Relaxed structures from a DFT study of an O vacancy near the interface of HfO2 on Ge(001)

They can include metastable forms and reference structures, such as a clean host or a free molecule. Learned potentials proposed many of the starting structures, and made any amorphous part.

A periodic cell (Ge88H4Hf37O85, charge +2), relaxed in r2SCAN:
214
Lattice="11.3521 0 0 0 11.3521 0 -0.0988 -0.4446 27.7928" pbc="T T T"
Ge 10.984 8.863 0.44
Ge 0.385 2.512 0.474
Ge 5.794 7.985 0.547
Ge 2.633 0.081 0.62
Ge 3.283 5.055 0.612
Ge 8.077 5.552 0.592
Ge 8.653 0.072 0.703
Ge 5.091 3.284 0.691
Ge 9.75 7.09 1.689
Ge 7.01 9.849 1.732
Ge 1.443 4.166 1.935
Ge 4.158 1.429 1.953
Ge 10.045 1.492 2.035
Ge 4.125 6.935 1.963
Ge 1.235 9.948 1.958
Ge 6.87 4.143 2.113
Ge 11.239 5.665 3.15
Ge 5.606 11.274 3.223
Ge 2.7 8.463 3.272
Ge 8.418 8.481 3.26
Ge 8.459 2.8 3.382
Ge 11.291 -0.022 3.487
Ge 2.742 2.758 3.455
Ge 5.564 5.663 3.496
Ge 7.025 1.309 4.71
Ge 9.865 4.294 4.72
Ge 1.29 7.028 4.675
Ge 4.164 9.896 4.686
Ge 4.147 4.205 4.842
Ge 7.019 7.121 4.78
Ge 9.808 9.869 4.764
Ge 1.35 1.387 4.882
Ge 5.616 2.756 6.142
Ge 11.258 8.444 6.129
Ge 2.792 -0.058 6.196
Ge 8.409 -0.058 6.181
Ge 11.255 2.853 6.189
Ge 2.701 5.656 6.168
Ge 8.444 5.692 6.161
Ge 5.577 8.519 6.167
Ge 7.017 4.22 7.531
Ge 1.319 9.873 7.55
Ge 4.21 1.375 7.602
Ge 9.833 1.393 7.574
Ge 1.328 4.251 7.622
Ge 4.124 7.103 7.568
Ge 9.861 7.073 7.606
Ge 6.999 9.91 7.617
Ge 5.552 5.634 8.918
Ge 11.268 -0.053 8.966
Ge 5.6 -0.027 9.041
Ge 2.772 2.807 8.991
Ge 8.43 2.834 8.973
Ge 11.259 5.654 9.034
Ge 2.722 8.52 9.024
Ge 8.473 8.529 9.011
Ge 6.995 7.061 10.279
Ge 1.347 1.362 10.367
Ge 7.052 1.398 10.396
Ge 4.177 4.236 10.418
Ge 9.86 4.204 10.428
Ge 1.271 7.132 10.443
Ge 9.891 9.936 10.494
Ge 4.116 9.973 10.46
Ge 8.411 5.705 11.72
Ge 5.568 8.445 11.689
Ge 11.225 2.635 11.811
Ge 5.658 2.822 11.796
Ge 2.693 5.67 11.788
Ge 2.683 0.053 11.945
Ge 8.529 0.103 11.874
Ge -0.013 8.573 11.996
Ge 6.965 9.97 13.007
Ge 1.019 4.373 13.069
Ge 7.183 4.145 13.152
Ge 4.128 7.075 13.15
Ge 9.795 7.09 13.234
Ge 4.23 1.512 13.297
Ge 10.03 1.261 13.515
Ge 1.295 10.101 13.528
Ge 5.742 5.669 14.298
Ge 8.092 8.377 14.415
Ge 5.509 -0.157 14.479
Ge 9.033 3.249 14.543
Ge 10.575 5.197 14.494
Ge 3.108 8.793 14.566
O 3.813 2.698 14.651
O 6.754 7.158 14.727
Ge 2.431 3.737 14.988
Ge 0.421 0.398 15.28
O 4.421 9.95 15.26
H 6.384 0.46 15.585
H 11.24 5.429 15.84
O 2.985 5.002 16.079
O 5.69 5.263 16.052
O 2.813 8.087 16.141
O 8.073 8.692 16.179
O 8.721 2.938 16.266
O 10.978 10.759 16.569
O 8.567 5.812 16.723
Hf 6.754 6.99 16.844
O 0.22 7.688 16.998
O 2.308 10.494 17.294
O 4.46 0.62 17.435
O 5.974 2.932 17.359
Hf 2.009 6.713 17.421
O 5.133 7.898 17.374
Hf 4.291 9.675 17.488
Hf 7.75 4.092 17.59
Hf 4.419 4.277 17.633
O 8.387 0.387 17.688
O 2.632 3.032 17.747
O 6.259 10.295 17.699
O 0.52 5.405 17.946
Hf 0.535 9.512 17.914
Hf 6.402 1.035 18.016
Hf 8.255 9.715 17.989
Hf 2.609 0.989 18.091
Hf 10.042 6.723 18.195
O 6.16 5.43 18.41
O 7.799 7.643 18.533
O 10.004 8.832 18.502
O 0.585 1.455 18.623
O 3.388 5.716 18.611
Hf 9.801 1.488 18.74
O 10.421 3.477 18.896
O 2.029 8.119 18.856
O 8.024 2.607 19.035
Hf 1.03 3.709 19.024
O 8.607 5.227 19.1
O 4.144 9.796 19.544
O 10.179 -0.221 19.718
O 4.415 3.604 19.743
O 1.177 10.304 19.723
O 5.85 0.807 19.888
O 7.662 10.078 19.942
O 3.009 1.009 19.983
Hf 6.982 6.424 19.99
O 10.515 6.705 20.08
O 1.55 5.026 20.521
Hf 9.188 3.939 20.601
O 6.044 8.092 20.59
Hf 3.528 5.34 20.672
Hf 2.492 9.045 20.73
Hf 0.697 0.657 20.779
O 1.19 2.635 20.824
Hf 5.762 10.171 20.776
O 10.007 1.925 20.867
Hf 4.567 1.99 20.982
Hf 9.161 10.248 21.246
O 3.362 7.235 21.3
O 8.002 5.469 21.435
O 5.479 5.715 21.442
O 10.625 4.58 21.801
Hf 10.855 6.755 22.024
O 9.36 8.412 22.03
O 0.83 8.396 22.068
O 4.099 9.482 22.079
O 1.893 10.856 22.091
O 8.143 3.104 22.221
O 10.746 -0.196 22.311
O 8.138 0.19 22.332
O 5.373 0.285 22.3
Hf 1.13 3.929 22.43
O 3.166 4.322 22.398
Hf 5.115 7.661 22.413
O 3.284 1.745 22.522
O 5.438 3.121 22.506
O 6.72 9.265 22.726
Hf 6.779 4.552 22.81
Hf 9.548 1.789 22.91
O 0.222 2.172 23.311
O 0.931 5.854 23.311
Hf 3.555 -0.115 23.367
O 6.733 6.685 23.455
Hf 0.555 9.856 23.479
O 9.556 6.397 23.584
Hf 8.302 8.1 23.831
Hf 6.717 -0.191 23.923
Hf 3.887 3.167 23.97
O 4.571 7.511 24.35
O 2.332 9.9 24.398
O 1.888 3.697 24.509
O 10.253 9.079 24.477
O 8.811 0.837 24.606
O 9.439 3.253 24.557
O 4.825 4.767 24.735
O 4.931 10.421 24.672
O 6.382 1.671 24.826
O 7.297 4.475 24.798
O 3.018 1.375 24.925
O 0.072 0.005 25.031
O 7.85 9.784 25.009
Hf 1.056 1.813 25.179
Hf 9.307 5.277 25.234
Hf 1.512 5.735 25.319
Hf 5.982 6.286 25.385
O 8.057 6.918 25.595
Hf 3.62 8.874 25.624
Hf 9.604 10.626 25.642
Hf 7.97 2.442 25.701
O 2.142 7.54 25.712
O 11.068 5.642 26.037
O 11.239 2.575 26.636
O 5.158 7.812 26.686
O 2.652 4.913 26.79
H 0.145 8.033 26.893
O 8.378 0.634 27.018
O 8.533 4.101 27.021
H 5.526 2.467 27.078
O 3.341 9.959 27.279
O 1.474 0.852 27.564
O 6.57 6.037 27.649
O 9.77 9.824 27.603

A periodic cell (Ge88H4Hf37O85, charge +2), relaxed in r2SCAN:
214
Lattice="11.3521 0 0 0 11.3521 0 -0.0988 -0.4446 27.7928" pbc="T T T"
Ge 10.985 8.847 0.427
Ge 0.406 2.483 0.479
Ge 5.797 7.968 0.546
Ge 2.64 0.046 0.637
Ge 3.303 5.035 0.583
Ge 8.083 5.54 0.598
Ge 8.656 0.057 0.708
Ge 5.101 3.255 0.683
Ge 9.757 7.072 1.683
Ge 7.017 9.826 1.73
Ge 4.167 1.4 1.948
Ge 1.463 4.148 1.919
Ge 10.055 1.468 2.035
Ge 4.132 6.905 1.958
Ge 1.239 9.909 1.958
Ge 6.878 4.115 2.107
Ge 11.246 5.633 3.134
Ge 5.609 11.243 3.217
Ge 2.701 8.423 3.268
Ge 8.423 8.453 3.253
Ge 2.752 2.73 3.442
Ge 8.462 2.768 3.377
Ge 11.297 -0.057 3.48
Ge 5.567 5.628 3.49
Ge 7.029 1.273 4.703
Ge 9.873 4.261 4.71
Ge 1.295 6.983 4.667
Ge 4.168 9.86 4.676
Ge 4.161 4.159 4.833
Ge 7.028 7.085 4.769
Ge 9.816 9.832 4.754
Ge 1.358 1.355 4.868
Ge 5.629 2.716 6.143
Ge 2.701 5.594 6.146
Ge 11.258 8.397 6.116
Ge 2.796 -0.091 6.182
Ge 11.254 2.81 6.177
Ge 8.448 5.653 6.153
Ge 5.578 8.476 6.153
Ge 8.412 11.251 6.163
Ge 7.033 4.178 7.535
Ge 4.136 7.027 7.53
Ge 1.324 9.826 7.521
Ge 4.216 1.336 7.595
Ge 9.822 1.35 7.557
Ge 1.331 4.2 7.612
Ge 9.863 7.026 7.601
Ge 7.008 9.864 7.599
Ge 11.255 -0.104 8.928
Ge 5.56 5.587 8.917
Ge 5.612 -0.076 9.02
Ge 2.78 2.768 8.989
Ge 8.438 2.786 8.985
Ge 11.254 5.592 9.023
Ge 2.72 8.433 8.956
Ge 8.46 8.47 9.006
Ge 1.357 1.275 10.318
Ge 7.008 6.991 10.3
Ge 7.03 1.368 10.402
Ge 4.192 4.196 10.425
Ge 1.285 7.066 10.405
Ge 4.153 9.833 10.357
Ge 9.886 4.14 10.45
Ge 9.889 9.884 10.465
Ge 8.408 5.617 11.747
Ge 5.581 8.395 11.7
Ge 2.737 -0.092 11.779
Ge 8.499 0.028 11.845
Ge 11.298 2.577 11.81
Ge 5.588 2.738 11.846
Ge 2.703 5.646 11.778
Ge 11.303 8.47 11.939
Ge 6.925 9.963 13.028
Ge 1.131 4.274 13.111
Ge 4.001 1.436 13.21
Ge 7.151 4.069 13.188
Ge 4.13 7.043 13.171
Ge 9.791 7.023 13.246
Ge 1.391 9.944 13.362
Ge 9.959 1.289 13.454
Ge 5.747 5.652 14.307
Ge 5.418 -0.082 14.428
Ge 8.09 8.363 14.423
Ge 10.646 5.14 14.498
Ge 9.037 3.256 14.592
Ge 3.146 8.772 14.617
O 6.773 7.132 14.723
Ge 0.269 0.127 14.966
Ge 2.631 3.947 15.034
O 4.404 9.993 15.253
H 6.293 0.568 15.514
O 4.066 3.18 15.55
H 11.238 5.365 15.879
O 2.746 5.381 16.021
O 5.611 5.366 16.064
O 2.779 8.273 16.247
O 8.059 8.704 16.175
O 8.78 2.946 16.315
O 11.007 10.688 16.408
O 8.57 5.838 16.739
Hf 6.732 7.007 16.864
O 0.209 7.727 16.995
O 2.287 10.629 17.316
O 6.075 2.993 17.38
Hf 1.988 6.734 17.43
O 5.155 7.993 17.372
O 4.456 0.73 17.49
Hf 4.406 4.22 17.493
Hf 4.269 9.753 17.506
Hf 7.818 4.128 17.649
O 8.398 0.414 17.706
O 2.495 3.143 17.744
O 6.242 10.38 17.656
Hf 0.582 9.538 17.901
O 0.454 5.485 17.998
Hf 8.21 9.739 17.985
Hf 2.593 1.102 18.103
Hf 6.411 1.094 18.052
Hf 10.031 6.808 18.209
O 6.195 5.458 18.399
O 10.006 8.942 18.441
O 7.807 7.677 18.548
O 0.542 1.461 18.612
O 3.405 5.703 18.553
Hf 9.779 1.516 18.781
O 10.361 3.504 18.886
O 2.042 8.189 18.857
Hf 0.966 3.778 19.037
O 8.006 2.626 19.111
O 8.64 5.29 19.156
O 4.151 9.832 19.561
O 4.405 3.569 19.679
O 10.166 -0.175 19.772
O 1.132 10.305 19.751
O 5.844 0.818 19.917
O 7.648 10.098 19.944
O 2.955 1.017 19.998
Hf 6.983 6.438 20.002
O 10.527 6.857 20.086
O 1.556 5.082 20.514
Hf 9.156 3.949 20.644
Hf 3.548 5.342 20.594
O 6.046 8.105 20.61
Hf 2.482 9.063 20.733
Hf 0.69 0.679 20.788
O 1.169 2.675 20.805
Hf 5.761 10.186 20.81
O 10.011 1.97 20.905
Hf 4.54 2.005 20.961
O 3.362 7.237 21.264
Hf 9.144 10.272 21.262
O 5.462 5.718 21.434
O 7.965 5.466 21.466
O 10.635 4.647 21.754
Hf 10.86 6.799 22.025
O 0.848 8.416 22.096
O 9.363 8.441 22.057
O 4.087 9.48 22.098
O 1.884 10.877 22.109
O 10.734 -0.176 22.335
O 8.125 0.217 22.341
O 5.361 0.288 22.325
O 8.149 3.124 22.289
O 3.174 4.302 22.334
Hf 1.139 3.97 22.406
Hf 5.088 7.653 22.406
O 3.273 1.746 22.522
O 5.442 3.101 22.469
O 6.724 9.288 22.735
Hf 6.738 4.554 22.842
Hf 9.555 1.797 22.934
O 0.231 2.208 23.294
O 0.938 5.876 23.317
Hf 3.55 -0.109 23.378
O 6.734 6.706 23.458
Hf 0.552 9.878 23.492
O 9.564 6.415 23.594
Hf 8.298 8.117 23.837
Hf 6.711 -0.174 23.936
Hf 3.887 3.171 23.93
O 4.567 7.516 24.355
O 2.325 9.917 24.425
O 1.908 3.725 24.484
O 10.26 9.093 24.499
O 8.791 0.846 24.621
O 9.471 3.255 24.59
O 4.899 4.784 24.588
O 4.927 10.43 24.692
O 6.372 1.696 24.835
O 7.324 4.478 24.827
O 3.014 1.393 24.925
O 0.061 0.043 25.031
O 7.849 9.795 25.02
Hf 1.059 1.843 25.154
Hf 9.321 5.287 25.233
Hf 1.52 5.747 25.313
Hf 5.999 6.297 25.378
O 8.055 6.925 25.603
Hf 3.627 8.879 25.625
Hf 7.969 2.462 25.706
O 2.143 7.547 25.727
Hf 9.602 10.639 25.65
O 11.085 5.638 26.05
O -0.062 2.587 26.651
O 2.734 4.912 26.744
O 5.166 7.804 26.687
H 0.146 8.023 26.88
O 8.38 0.631 27.034
O 8.556 4.095 27.037
H 5.534 2.437 27.069
O 3.367 9.93 27.306
O 1.469 0.802 27.588
O 9.774 9.813 27.606
O 6.573 6.021 27.652

A periodic cell (Ge88H4Hf37O85, charge -2), relaxed in r2SCAN:
214
Lattice="11.3521 0 0 0 11.3521 0 -0.0988 -0.4446 27.7928" pbc="T T T"
Ge 0.307 2.391 0.488
Ge 8.115 5.476 0.54
Ge 5.835 7.91 0.504
Ge 11.105 8.686 0.473
Ge 2.608 -0.003 0.643
Ge 5.066 3.176 0.621
Ge 3.245 4.936 0.619
Ge 8.814 11.19 0.694
Ge 9.801 6.962 1.688
Ge 7.063 9.735 1.713
Ge 4.173 1.33 1.932
Ge 1.426 4.034 1.945
Ge 4.153 6.837 1.911
Ge 6.883 4.028 2.022
Ge 1.275 9.832 2.006
Ge 10.056 1.34 2.087
Ge 11.259 5.545 3.166
Ge 8.46 8.362 3.247
Ge 5.642 11.178 3.193
Ge 2.75 8.346 3.281
Ge 2.747 2.623 3.448
Ge 8.448 2.689 3.356
Ge 5.591 5.544 3.44
Ge 11.328 11.204 3.531
Ge 7.034 1.208 4.706
Ge 9.875 4.171 4.708
Ge 1.322 6.914 4.676
Ge 7.048 6.999 4.747
Ge 4.212 9.792 4.676
Ge 4.171 4.089 4.801
Ge 9.829 9.747 4.78
Ge 1.383 1.265 4.903
Ge 5.634 2.659 6.143
Ge 2.742 5.533 6.146
Ge 11.29 8.327 6.142
Ge 5.618 8.405 6.146
Ge 11.275 2.736 6.18
Ge 8.465 5.582 6.151
Ge 2.83 11.178 6.205
Ge 8.427 11.193 6.173
Ge 7.044 4.125 7.535
Ge 4.172 6.973 7.536
Ge 4.228 1.279 7.609
Ge 9.85 1.29 7.569
Ge 1.359 4.134 7.599
Ge 9.879 6.958 7.614
Ge 1.365 9.748 7.561
Ge 7.019 9.808 7.608
Ge 5.589 5.539 8.934
Ge 11.292 11.193 8.943
Ge 5.609 -0.138 9.033
Ge 2.804 2.726 9.01
Ge 8.471 2.754 8.978
Ge 11.297 5.527 9.015
Ge 2.778 8.361 9
Ge 8.477 8.423 9.016
Ge 1.359 1.254 10.34
Ge 7.009 6.971 10.331
Ge 7.032 1.347 10.357
Ge 1.352 6.953 10.418
Ge 4.174 9.787 10.435
Ge 9.922 4.107 10.455
Ge 4.196 4.191 10.458
Ge 9.907 9.84 10.473
Ge 8.485 5.641 11.736
Ge 2.75 -0.106 11.809
Ge 8.457 0.007 11.791
Ge 0.016 2.624 11.836
Ge 5.619 2.716 11.813
Ge 5.604 8.342 11.806
Ge 2.673 5.525 11.902
Ge -0.009 8.355 11.88
Ge 7.196 4.097 13.103
Ge 7.074 9.833 13.101
Ge 4.061 1.421 13.208
Ge 4.115 6.984 13.274
Ge 9.848 6.989 13.318
Ge 1.34 9.862 13.321
Ge 9.922 1.273 13.354
Ge 1.418 3.96 13.35
Ge 5.924 5.759 14.274
Ge 5.516 -0.134 14.351
Ge 10.853 5.047 14.396
Ge 9.083 3.295 14.512
Ge 8.85 8.945 14.527
O 6.819 7.289 14.594
Ge 3.142 8.818 14.663
Ge 10.732 10.651 14.659
Ge 2.648 2.436 15.029
O 4.33 10.124 15.216
H 6.3 0.507 15.523
O 3.973 3.458 15.607
H 11.192 5.313 15.853
O 5.976 5.315 16.025
O 8.682 3.105 16.24
O 8.203 8.957 16.234
O 3.071 5.906 16.263
O 2.659 8.591 16.329
O 10.971 10.873 16.381
O 8.57 6.044 16.637
Hf 6.799 7.272 16.641
O 0.019 8.002 17.019
O 5.193 8.251 17.122
Hf 4.141 4.579 17.266
Hf 7.527 4.291 17.388
Hf 1.877 6.981 17.434
O 8.154 0.609 17.521
O 4.424 0.689 17.472
O 5.839 3.124 17.518
Hf 4.169 9.907 17.536
O 2.18 10.732 17.59
O 2.447 3.323 17.888
O 0.33 5.69 17.887
Hf 0.361 9.81 17.985
Hf 2.525 1.285 18.112
Hf 6.324 1.275 18.099
Hf 8.221 9.944 18.136
Hf 9.905 6.793 18.154
O 5.858 5.719 18.339
O 6.233 10.417 18.297
O 7.761 7.828 18.467
Hf 9.783 1.633 18.584
O 0.56 1.355 18.703
O 2.883 5.662 18.808
O 9.97 10.952 18.788
O 10.524 3.574 18.9
O 8.36 5.326 18.896
O 1.915 8.387 18.909
O 8.067 2.781 18.959
O 10.057 8.66 19.043
Hf 1.071 4.233 19.115
O 4.067 9.927 19.57
Hf 6.832 6.563 19.827
O 5.86 1.038 20.006
O 2.918 1.083 20.038
O 0.682 10.348 20.036
O 4.274 3.726 20.059
O 10.256 6.171 20.084
O 7.952 10.231 20.205
Hf 9.16 4.177 20.4
O 6.023 8.259 20.506
O 10.074 1.592 20.674
O 1.267 2.943 20.75
Hf 2.482 9.187 20.712
Hf 9.882 9.917 20.725
Hf 5.878 10.316 20.659
Hf 3.439 5.455 20.8
Hf 0.876 0.947 20.927
O 1.329 5.425 20.867
Hf 4.508 2.101 21.104
O 7.89 5.58 21.25
O 3.357 7.42 21.279
O 5.396 5.853 21.427
O 10.5 4.387 21.92
Hf 10.891 6.636 21.925
O 0.771 8.337 21.938
O 9.414 8.329 21.866
O 8.104 3.18 21.967
O 4.179 9.635 22.029
O 1.934 10.88 22.112
O 10.743 10.988 22.256
O 5.355 0.395 22.379
Hf 5.141 7.823 22.363
Hf 1.02 3.972 22.509
O 8.095 0.405 22.585
O 3.169 1.821 22.582
O 3.055 4.508 22.593
Hf 9.438 1.778 22.7
O 5.347 3.211 22.72
Hf 6.797 4.616 22.663
O 6.715 9.307 22.746
O 0.309 1.961 23.036
O 6.726 6.776 23.341
Hf 3.573 -0.102 23.389
O 9.504 6.391 23.442
Hf 0.602 9.749 23.398
O 0.776 5.858 23.454
Hf 8.334 8.168 23.663
Hf 6.714 -0.184 23.91
Hf 3.733 3.301 24.064
O 2.455 9.659 24.206
O 4.563 7.508 24.294
O 9.479 3.37 24.42
O 10.333 8.938 24.398
O 1.639 3.652 24.569
O 7.238 4.682 24.617
O 9.663 0.933 24.682
O 4.897 10.475 24.75
O 2.843 1.376 24.948
O 8.026 9.891 24.902
O 6.981 1.52 25.039
Hf 0.858 1.68 25.029
O 4.662 4.772 25.045
O 0.407 -0.315 25.084
Hf 9.216 5.354 25.102
Hf 5.989 6.306 25.271
Hf 1.37 5.694 25.411
O 8.045 7.036 25.492
Hf 3.614 8.812 25.604
Hf 9.818 10.488 25.598
Hf 8.592 2.238 25.842
O 2.174 7.436 25.816
O 10.916 5.691 26.1
O 10.979 2.298 26.639
O 5.205 7.803 26.661
O 8.557 4.08 26.935
O 2.389 4.731 26.885
O 8.663 0.415 27.027
H 5.446 2.321 27.014
H 0.385 7.882 26.985
O 3.264 9.912 27.244
O 6.652 6.012 27.612
O 9.911 9.609 27.595
O 1.409 0.757 27.651

A periodic cell (Ge88H4Hf37O85, charge -2), relaxed in r2SCAN:
214
Lattice="11.3521 0 0 0 11.3521 0 -0.0988 -0.4446 27.7928" pbc="T T T"
Ge 11.086 8.851 0.402
Ge 0.401 2.505 0.479
Ge 8.191 5.548 0.519
Ge 5.892 7.978 0.497
Ge 2.708 0.089 0.585
Ge 5.159 3.273 0.644
Ge 8.757 0.041 0.659
Ge 3.346 5.034 0.672
Ge 9.855 7.075 1.646
Ge 7.104 9.833 1.702
Ge 4.247 1.415 1.922
Ge 4.238 6.929 1.95
Ge 1.323 9.94 1.93
Ge 10.112 1.451 2.046
Ge 1.509 4.127 1.959
Ge 6.969 4.132 2.039
Ge 11.314 5.646 3.138
Ge 2.792 8.452 3.247
Ge 8.511 8.451 3.222
Ge 5.69 11.253 3.195
Ge 2.817 2.7 3.446
Ge 8.529 2.79 3.357
Ge 0.029 -0.054 3.477
Ge 5.672 5.632 3.464
Ge 7.105 1.293 4.691
Ge 9.945 4.277 4.705
Ge 1.377 7.01 4.654
Ge 9.893 9.839 4.744
Ge 4.252 9.876 4.668
Ge 4.239 4.168 4.804
Ge 7.119 7.093 4.758
Ge 1.433 1.345 4.886
Ge 5.696 2.728 6.139
Ge 2.79 5.614 6.129
Ge -0.015 8.416 6.12
Ge 5.66 8.483 6.138
Ge 2.873 -0.097 6.194
Ge 8.495 -0.079 6.155
Ge -0.022 2.822 6.17
Ge 8.526 5.662 6.156
Ge 7.105 4.189 7.538
Ge 4.212 7.049 7.535
Ge 4.285 1.342 7.6
Ge 9.91 1.37 7.568
Ge 1.409 4.221 7.596
Ge 9.942 7.042 7.606
Ge 1.406 9.831 7.553
Ge 7.08 9.884 7.583
Ge -0.018 -0.089 8.95
Ge 5.627 5.595 8.922
Ge 5.683 -0.074 9.016
Ge 2.842 2.781 8.984
Ge 8.52 2.807 8.986
Ge 0.003 5.626 9.019
Ge 2.792 8.425 8.991
Ge 8.53 8.498 8.996
Ge 1.404 1.326 10.349
Ge 7.06 7.037 10.299
Ge 7.113 1.374 10.387
Ge 4.232 4.223 10.43
Ge 9.987 4.177 10.438
Ge 4.211 9.86 10.388
Ge 1.372 7.06 10.473
Ge 9.948 9.9 10.481
Ge 8.528 5.696 11.705
Ge 5.62 8.395 11.741
Ge 2.793 -0.071 11.791
Ge 0.033 2.681 11.841
Ge 5.666 2.75 11.783
Ge 8.574 0.065 11.852
Ge 2.716 5.57 11.855
Ge 0.021 8.501 11.961
Ge 7.039 9.946 13.039
Ge 7.261 4.114 13.056
Ge 4.116 1.452 13.203
Ge 4.163 7.003 13.208
Ge 1.394 4.097 13.341
Ge 9.899 7.022 13.308
Ge 10.062 1.289 13.446
Ge 1.363 10.043 13.405
Ge 5.885 5.653 14.259
Ge 5.482 -0.138 14.398
Ge 10.814 5.078 14.437
Ge 9.088 3.279 14.504
Ge 8.185 8.395 14.512
Ge 3.123 8.793 14.569
O 6.764 7.235 14.684
Ge 2.376 2.277 14.775
Ge 0.287 0.226 15.172
O 4.369 10.021 15.223
H 6.295 0.471 15.57
H 11.193 5.361 15.877
O 5.903 5.185 15.983
O 8.619 3.033 16.213
O 2.632 8.414 16.204
O 7.973 8.808 16.249
O 3.294 2.64 16.27
O 3.023 5.541 16.37
O 10.759 10.769 16.522
O 8.477 5.94 16.662
Hf 6.589 7.105 16.819
O 0.06 7.872 16.998
O 4.968 8.036 17.219
O 4.358 0.51 17.429
Hf 7.463 4.166 17.41
Hf 1.868 6.871 17.4
O 8.136 0.451 17.512
O 5.74 2.99 17.464
Hf 4.019 9.781 17.497
O 2.075 10.67 17.453
Hf 3.943 4.317 17.579
Hf 2.492 1.289 17.885
O 0.287 5.605 17.886
Hf 6.255 1.09 17.974
Hf 9.855 6.672 18.123
Hf 0.262 9.67 18.057
Hf 8.197 9.786 18.152
O 6.126 10.258 18.196
O 2.192 3.312 18.265
O 5.824 5.582 18.351
Hf 9.749 1.483 18.537
O 7.595 7.688 18.519
O 0.505 1.171 18.642
O 9.867 8.58 18.753
O 8.015 2.658 18.929
O 8.321 5.209 18.934
O 2.826 5.657 18.911
O 1.91 8.286 18.872
O 10.448 3.436 18.95
O 9.836 10.867 19.041
Hf 0.856 4.295 19.334
O 3.933 9.869 19.533
O 5.778 0.96 19.876
O 2.916 1.102 19.861
O 4.299 3.727 19.919
Hf 6.776 6.42 19.892
O 0.736 10.21 20.022
O 10.276 6.091 20.128
O 7.696 10.119 20.147
Hf 9.061 3.995 20.429
O 5.942 8.139 20.508
Hf 5.701 10.222 20.529
Hf 0.947 0.836 20.728
O 10.056 1.446 20.667
Hf 2.43 9.086 20.728
O 1.237 2.861 20.858
Hf 3.417 5.408 20.86
Hf 4.484 2.07 20.965
O 1.265 5.444 21.04
Hf 9.451 10.397 21.063
O 7.871 5.446 21.302
O 3.349 7.333 21.347
O 5.38 5.763 21.481
O 10.452 3.996 21.913
Hf 10.965 6.698 21.926
O 9.501 8.548 21.911
O 8.054 3.023 22.03
O 4.181 9.549 22.019
O 2.012 10.831 22.029
O 0.871 8.295 22.107
O 5.426 0.317 22.236
O 10.913 -0.166 22.341
O 8.335 0.17 22.392
Hf 5.168 7.749 22.395
O 3.231 1.752 22.521
O 5.361 3.155 22.579
Hf 1.021 3.888 22.636
O 3.052 4.394 22.573
Hf 6.8 4.521 22.744
Hf 9.651 1.879 22.757
O 6.756 9.197 22.76
Hf 3.64 -0.129 23.305
O 0.34 2.046 23.384
O 9.53 6.417 23.37
O 6.761 6.685 23.383
Hf 0.614 9.839 23.438
O 0.651 5.728 23.53
Hf 8.374 8.178 23.672
Hf 6.774 -0.221 23.769
Hf 3.852 3.211 24.029
O 4.59 7.476 24.324
O 2.446 9.83 24.294
O 9.515 3.4 24.412
O 10.332 9.044 24.431
O 9.339 0.972 24.622
O 4.997 10.418 24.634
O 1.849 3.676 24.682
O 7.346 4.557 24.714
O 6.748 1.587 24.778
O 3.102 1.384 24.948
O 4.816 4.726 24.917
O 7.984 9.884 24.91
O 0.317 -0.171 25.12
Hf 9.345 5.371 25.084
Hf 1.123 1.703 25.246
Hf 6.055 6.289 25.307
Hf 1.437 5.721 25.453
O 8.123 6.999 25.48
Hf 3.67 8.851 25.571
Hf 9.739 10.617 25.588
Hf 8.284 2.395 25.668
O 2.176 7.515 25.708
O 10.983 5.73 26.163
O 11.149 2.455 26.635
O 5.237 7.821 26.649
O 8.619 4.12 26.936
O 2.549 4.942 26.932
H 0.294 8.072 26.866
O 8.52 0.608 26.98
H 5.537 2.452 27.02
O 3.372 9.969 27.216
O 1.562 0.908 27.559
O 6.695 6.061 27.6
O 9.87 9.801 27.576
